According to r2SCAN+rVV10, a C atom (in C6H18N3Ti; bonded to 3 H and N; C-N 1.47 Å; one of 5 alike) of the adsorbed product of the step Ti(NMe2)4 → Ti(NMe2)3* + NMe2* on pristine AlN(10-10) (coverage 1.08 per nm²) (remark: the product may have lower forms) has a minimum bond distance r_min(C–H) of 1.09 angstrom, a longest C–H bond of 1.10 angstrom and a z − z(top heavy atom of the adsorbate-free surface) of 2.5 angstrom.
At the r2SCAN+rVV10 level, a C atom (in C2H5; bonded to 3 H and C; one of 2 alike) of the adsorbed product of the step ZnEt* → Zn* + Et* (earlier: ZnEt2 dissociates at its bond to Et) on Pt(111) (clean surface) (coverage 0.94 per nm²) (remark: the program warned about the relaxation's electronic state; the product may have lower forms) shows a minimum bond distance r_min(C–H) of 1.09 angstrom, a longest C–H bond of 1.10 angstrom, an internuclear distance of the carbon-carbon bond of 1.51 angstrom and a z − z(top heavy atom of the adsorbate-free surface) of 2.9 angstrom.
According to r2SCAN+rVV10, a C atom (in CH3O; bonded to 3 H and O) of the adsorbed product of the step MeOH → OMe* + H* (MeOH dissociates at a bond to H) on clean (10-10) surface of wurtzite ZnO (coverage 0.75 per nm²) (remark: the product may have lower forms) has a minimum bond distance r_min(C–H) of 1.09 angstrom, a longest C–H bond of 1.10 angstrom, a carbon–oxygen bond length of 1.42 angstrom and a z − z(top heavy atom of the adsorbate-free surface) of 2.5 angstrom.
According to r2SCAN+rVV10, a C atom (bonded to 3 H and N; one of 8 alike) of intact adsorbed Hf(NMe2)4 on (001) facet of monoclinic-phase HfO2, fluorinated to 7.6 bridging F per nm² (coverage 0.95 per nm²) (remark: one of several forms of this termination; the surface is metastable, as it has a lower form) has a minimum bond distance r_min(C–H) of 1.09 angstrom, a longest C–H bond of 1.10 angstrom, a carbon–nitrogen bond length of 1.47 angstrom and a z − z(top heavy atom of the adsorbate-free surface) of 1.9 angstrom.
According to r2SCAN+rVV10, a C atom (in C12H33N4Zr; bonded to 2 H, N and C; C-N 1.45 Å, C-C 1.52 Å; one of 3 alike) of reacted Zr(NEtMe)4 (turned into C12H33N4Zr (with H from the slab, on O)) on OH- and NH-covered beta-phase Si3N4(0001) (6.0 and 6.0 per nm², respectively) (coverage 0.67 per nm²) (remark: the surface is metastable, as it has a lower form; other products may be lower) has a minimum bond distance r_min(C–H) of 1.10 angstrom, a longest C–H bond of 1.11 angstrom and a z − z(top heavy atom of the adsorbate-free surface) of 3.0 angstrom.
According to r2SCAN+rVV10, a C atom (in C2H5N; bonded to 3 H and N) of the adsorbed product of the step NMe2* → MeN=CH2* + H* (earlier: NMe2 is adsorbed alone) on Co(0001) (clean surface) (coverage 1.19 per nm²) (remark: the product may have lower forms) has a minimum bond distance r_min(C–H) of 1.09 angstrom, a longest C–H bond of 1.10 angstrom, a carbon–nitrogen bond length of 1.46 angstrom and a z − z(top heavy atom of the adsorbate-free surface) of 2.8 angstrom.
At the r2SCAN+rVV10 level, a C atom (in C6H18N3Zr; bonded to 3 H and N; C-N 1.45 Å; one of 5 alike) of the adsorbed product of the step Zr(NMe2)4 → Zr(NMe2)3* + NMe2* on adsorbate-free Ge(100) with buckled Ge-Ge dimers in a p(2×2) arrangement (coverage 0.78 per nm²) (remark: the product may have lower forms) shows a minimum bond distance r_min(C–H) of 1.09 angstrom, a longest C–H bond of 1.10 angstrom and a z − z(top heavy atom of the adsorbate-free surface) of 4.5 angstrom.